Calculations on Pca2₁ Hf0.5Zr0.5O2 (clamped to the polar phase's (011) plane at +3% biaxial strain, in its own lowest orientation, one quasi-random Hf16Zr16O64 cell) with GGA-PBEsol (remark: not checked against measurements) yield an energy relative to the polar orthorhombic Pca2_1 film of 0.0 meV per formula unit.
Calculations on the reaction Se-Se + HCl → Se-Cl + H-Se of one molecule with one Se-Se bond in GeSe2 glass (at one 2.35 Å bond picked as typical, with the attacked Se bonded to 1 Se and 1 Ge, and the leaving Se to 1 Se and 1 Ge at an angle of 99° to the bond) with r²SCAN on r²SCAN+rVV10 geometries (remark: not checked against measurements; a learned potential made the glass) yield an energy of the unreacted molecule adjacent to the bond vs. the isolated molecule and guest-free glass of -0.22 eV.